DFT results

LDA run on CdSiN2 [I-42d, #122], +1.2% (001) biaxial strain finished: E_strain = 2.288 meV atom⁻¹, mean in-plane stress (negative in compression) = 2.628 GPa
rVV10 run on Y2CBr2 [R-3m, #166], +3.6% [11-20]/[0001] shear strain finished: E_strain = 1.018 meV atom⁻¹, shearing stress = 0.371 GPa
PET-OMat-S (machine-learned potential) run on CdHg3Te4 [I-42m, #121], +2.25% [001]/[110] shear strain finished: E_strain = 1.201 meV atom⁻¹, shearing stress = 0.469 GPa
Stillinger-Weber (force field) run on CdZn4Se2Te3 [R3m, #160], uniaxially strained by -1% along [1-100] finished: E_strain = 0.603 meV atom⁻¹, uniaxial stress (+ tensile, − compressive) = -0.729 GPa
HSE06 run on orthorhombic WSnO4, +1% (001) biaxial strain finished: E_strain = 1.306 meV atom⁻¹, mean in-plane stress (negative in compression) = 1.512 GPa
PET-OMat-S (machine-learned potential) run on ScAlN2 [I4_1/amd, #141], -1.5% (110) biaxial strain finished: E_strain = 7.629 meV atom⁻¹, mean in-plane stress (negative in compression) = -8.195 GPa
PET-OMAD-S (machine-learned potential) run on B2NP [I-42d, #122], uniaxially strained by +1% along [100] finished: E_strain = 1.056 meV atom⁻¹, uniaxial stress (+ tensile, − compressive) = 4.104 GPa
PBEsol run on SnGeO4 [I-4m2], -1% biaxial strain in the (001) plane finished: E_strain = 2.022 meV atom⁻¹, mean in-plane stress (negative in compression) = -2.433 GPa
GFN1-xTB (tight binding) run on brookite (titanium dioxide), uniaxially strained by +1.6% along [001] finished: E_strain = 1.441 meV atom⁻¹, uniaxial stress (+ tensile, − compressive) = 2.962 GPa
PBEsol run on SnSi4Ge2C [Cm, #8], (001) plane strained biaxially by -4.5%, remaining dimensions unchanged finished: E_strain = 53.15 meV atom⁻¹, mean in-plane stress (negative in compression) = -11.17 GPa
PET-OMAD-S (machine-learned potential) run on delafossite AgAlO2 [R-3m], -2.25% uniaxial strain along [1-100] finished: E_strain = 4.906 meV atom⁻¹, uniaxial stress (+ tensile, − compressive) = -6.381 GPa
r2SCAN run on Y2BiO2 [I4/mmm, #139], uniaxially strained by +4.5% along [100], zero transverse strain (remark: doubtful) finished: E_strain = 15.46 meV atom⁻¹